Calculated properties

formula & system & functional & remark & adsorbed-product state energy with respect to the isolated reactants [eV] \\
\hline
clean TiN (100) facet & reaction Ru(tmm)(CO)3 → Ru(tmm)(CO)2* + CO* (Ru(tmm)(CO)3 = tricarbonyl(trimethylenemethane)ruthenium) at a full inhibitor layer of acetone (bound by acetone → C3H5O* + ½ H2; 3.4 per nm²), 1.78 nm² periodic slab model & optB88-vdW//r2SCAN+rVV10 & not checked against measurements; its electronic state is in doubt; other bonds change too & 0.33 \\